BaCd4GeSi2 (No. 123); DFT-PBEsol; formation energy -0.16 eV/atom